## CsCl-type LiPd, (210) slab
DFT (r2SCAN) results
γ_surf: 1.20 J/m2